{"compound": "AlMgSr2", "space_group": "Fm-3m", "method": "r²SCAN", "Re(ε) at 633 nm": -5.3, "imaginary part of the dielectric function at 633 nm": 19}
{"compound": "BeAgTlF4", "space_group": "P21/m", "method": "r²SCAN", "distance to the convex hull [meV per atom]": 0.0, "cohesive energy (E_coh) [eV/atom]": 4.17, "volumetric mass density [g/cm3]": 6.57, "energy of formation including the spin-orbit interaction [eV/atom]": -2.389}